Task: estimate the r2SCAN+rVV10 result for octafluorocyclobutane adsorbed on bare MgO(100) (non-dissociative adsorption, θ = 0.71 nm⁻²).
Answer: shortest F(adsorbate)-Mg(surface) bond length 2.52 Å